Computed values

With DFT (r2SCAN), we obtain for Zn2O(SO4) (space group C2/m) a distance to the convex hull of 14 meV/atom, an E_coh per atom of 4.08 eV per atom and a crystal density of 4.06 g/cm³.
Calculations on AsSbSnZn (space group Cc) with r2SCAN+rVV10 yield a phonon contribution to the Helmholtz free energy (T = 50 K) of 25 meV/atom, a phonon contribution to the Helmholtz free energy (T = 100 K) of 20 meV/atom, a phonon contribution to the Helmholtz free energy (T = 200 K) of -4 meV/atom, a phonon contribution to the Helmholtz free energy (T = 298 K) of -39 meV/atom, a phonon contribution to the Helmholtz free energy (T = 600 K) of -189 meV/atom and a phonon contribution to the Helmholtz free energy (T = 1000 K) of -448 meV/atom.
With DFT (r2SCAN), we obtain for Sm3AgSiS7 (space group P63) (at 300 K) a cubic anharmonic force as a percentage of the harmonic force at classical thermal displacements of 17, a percentage contribution of four-phonon processes to the scattering of heat-carrying phonons of 6 and an off-diagonal contribution to lattice thermal conductivity in percent of 10.
Calculations on the lanthanum cobalt chromium oxide La2CoCrO6 (space group R-3) with r2SCAN+U and HSE06 yield a static k value of 23.1.